Calculated properties

Ba2LaNbO6 [C2/m, no. 12] | HSE06 | unit-cell parameter a: 10.49 Å | lattice constant b: 6.080 Å | lattice constant c: 6.144 Å
GeSbTa [P4/nmm, no. 129] | PET-OMAD-S (machine-learned potential) | minimum optical phonon frequency ω_min at the Γ point (imaginary modes negative): 92.97 1/cm
Hg2S3Zn [Cmc2_1, no. 36], (100) surface, 18.1 Å thin film | HSE06 | theoretical band-gap energy: 1.70 eV
NaScBi2O6 [R3], Te substituting for Bi (site 1 of 2), 25% Te | PBEsol (remark: doubtful) | net spin magnetisation per cell: 0.996 Bohr magnetons | highest spin moment of any atom: 0.144 Bohr magnetons
L12 TaIr3 [Pm-3m], In substituting for Ir, 1 in 24 | PBEsol | near-Fermi-level density of states (DOS, window half-width ≈ 0.4 eV): 0.386 states/eV per atom
cadmium telluride [Pbca, no. 61], (001) surface, 8.0 Å thin film | PBEsol | ionisation energy: 5.49 eV; vs experimental value: CdTe (F-43m): ionisation energy 5.7 eV
ordered Sn0.2Si0.8 [I-4m2, no. 119] | PBEsol | theoretical energy separation between the highest filled and lowest empty states: 0.000 eV
ordered In0.5Ga0.5BAs2 [P1, no. 1] | r²SCAN | formation energy from the elements: -0.06 eV/atom
AuInSe2 [Fmm2, no. 42] | GAM | volume: 32.7 A^3/atom
CoCuIrRh [P3m1, no. 156], (11-20) surface, 5.3 Å thin film | optB88-vdW (remark: doubtful: it includes the strain energy of another functional's geometry) | surface energy σ: 2.87 J m-2
Ga7P6As [R3], neutral P vacancy (site 2 of 2), 28-atom cell | HSE06 (remark: doubtful: a missing or small moment may come from starting with too little spin, or none) | theoretical energy separation between the highest filled and lowest empty states: 0.000 eV
Al2Ir [P-62m, no. 189], (10-10) surface, 6.1 Å thin film | HISS (remark: doubtful) | workfunction: 4.75 eV